Simulation summary

CdCaAsI (Pmm2, #25), at a pressure of 1 GPa
functional: GLLB-SC
theoretical energy gap: 2.26 eV

Sn4SeTe7 (P3m1, #156), lattice parameters set to W4SeTe7 values
functional: HSEsol
theoretical energy gap: 0.00 eV

NaHTeO4 (P21/c, #14)
functional: PBE0@PBE
theoretical energy gap: 5.02 eV

AgTi2 (I4/mmm, #139), +1.5% [110] uniaxial strain
functional: PW91
theoretical energy gap: 0.00 eV

GaAg2Sr (R-3m, #166)
functional: r²SCAN
theoretical energy gap: 0.00 eV

SnO2 (P42/nmc)
functional: GW (G₀W₀@PBE)
theoretical energy gap: 1.93 eV
experiment: SnO2 (rutile, P42/mnm): band gap = 3.6 eV (direct, low temperature)

MoHfN2 (P-3m1, #164), +1.6% (11-20) biaxial strain, out-of-plane dimension fixed
functional: PBEsol
theoretical energy gap: 0.00 eV

low quartz (SiO2)
functional: r²SCAN+D3(BJ)
theoretical energy gap: 6.55 eV
experiment: band gap = 9.0 eV (quartz, approximate)

LaNi5 (P6/mmm), on the lattice of LaZn5
functional: PBE
theoretical energy gap: 0.00 eV
experiment: unstrained LaNi5 (Haucke compound, P6/mmm): band gap = 0 eV (a metal, no gap)

ZnCdC4N4S4 (I-4, #82), (001) plane strained biaxially by +1.2%
functional: PBE
theoretical energy gap: 3.71 eV

AlB7N8 (Imm2, #44), at a pressure of 1.5 GPa
functional: GFN1-xTB (tight binding)
theoretical energy gap: 0.41 eV

wurtzite MgTe (P63mc, #186), (0001) plane strained biaxially by +0.5%
functional: revPBE
theoretical energy gap: 2.44 eV
experiment: unstrained MgTe (β, wurtzite, P63mc): band gap = 3.49 eV (direct)

Mo2SnWTe8 (P3m1, #156)
functional: r²SCAN
theoretical energy gap: 0.00 eV

Nb2WMo3 (Cmm2)
functional: LDA
theoretical energy gap: 0.00 eV

W3MoB8 (P3m1)
functional: LDA
theoretical energy gap: 0.00 eV

CuAsS2 (P-4m2, #115)
functional: rSCAN
theoretical energy gap: 0.00 eV

NiTa2O6 (P-1), +2% biaxial strain in the (001) plane
functional: PBEsol
theoretical energy gap: 0.88 eV

Al2Ga3P4As (R3m, #160)
functional: PBE
theoretical energy gap: 1.33 eV

ScGa2N3 (P3m1, #156), lattice parameters set to Ga2AlN3 values
functional: GW (G₀W₀@PBE)
theoretical energy gap: 3.76 eV

TiSnCa2O6 (Amm2, #38)
functional: LAK
theoretical energy gap: 3.27 eV

BAs (P63/mmc, #194), (0001) plane strained biaxially by -0.5%
functional: r²SCAN
remark: doubtful: the gap is so narrow that the bands may be crossed or inverted
theoretical energy gap: 0.07 eV
experiment: unstrained BAs (zincblende, F-43m): band gap = 1.82 eV

SnCSi2O8 (C2, #5), (010) plane strained biaxially by -1.5%
functional: HSE06@PBE
theoretical energy gap: 4.77 eV

Zn4PtFeMn2 (Pmmm, #47), +2% [100] uniaxial strain
functional: PBE
theoretical energy gap: 0.00 eV

InBAsSb (Pmm2, #25), (001) plane strained biaxially by +1%
functional: RPBE
theoretical energy gap: 0.00 eV

AlScYN3 (P3m1, #156)
functional: r²SCANh
theoretical energy gap: 1.40 eV

SnCsBrI2 perovskite (P4/mmm, #123), (001) plane strained biaxially by +0.75%
functional: PBE+D3
theoretical energy gap: 0.37 eV
experiment: unstrained SnCsBrI2 (phase not stated): optical gap = 1.37 eV (Tauc plot)

ZrNb7N8 (Cmmm)
functional: revTPSS
theoretical energy gap: 0.00 eV

Pt2MoNb (Pm, #6), (001) plane strained biaxially by -1%
functional: LAK
theoretical energy gap: 0.00 eV

MgO (Fm-3m), at 6 GPa
functional: PBE0@PBE
theoretical energy gap: 7.68 eV
experiment: MgO (Fm-3m) at ambient pressure: band gap = 7.7 eV (approximate)

PtSSe, sheet
functional: HSE06
theoretical energy gap: 2.24 eV

GaSc4YN6 (Cm, #8), lattice parameters set to YSc4InN6 values
functional: HSE03
theoretical energy gap: 1.21 eV

Mg2ZrSiP4 (I-4), at 10 GPa
functional: PBEsol
theoretical energy gap: 0.00 eV